Ag1 Mg1 Y1 (space group P-62m) by r²SCAN => calculated band gap 0.00 eV
Ge1 N2 O1 Si1 (space group Cc) by SCAN => calculated band gap 4.46 eV
Ga1 Lu1 O3 (space group R32) by HSE06 => calculated band gap 4.80 eV
C (space group R-3m), sheet, 1 layer by HSEsol => calculated band gap 0.00 eV [experimental value: C (graphene): band gap = 0.5 eV (monolayer, film, epitaxial layer periodically bonded to SiC substrate, grown at 1360 C; not free-standing graphene, angle-resolved photoemission)]
ilmenite MgSnO<sub>3</sub> by PBE => calculated band gap 2.83 eV [experimental value: MgSnO3 (phase not stated): optical gap = 3.38 eV (film, direct allowed, spray-deposited from 1:1 Mg:Sn solution, annealed at 500 C, Tauc plot)]
C2 Hf1 Zr1 (110) (space group P4/mmm), 11.6 Å film by PBEsol => calculated band gap 0.00 eV
ZrSi2 (space group Cmcm) by PBE+rVV10L => calculated band gap 0.00 eV [experimental value: band gap = 0 eV (metallic, no gap)]
C2 Nb1 Ti1 (10-10) (space group R-3m), 3.6 Å film by r²SCAN => calculated band gap 0.00 eV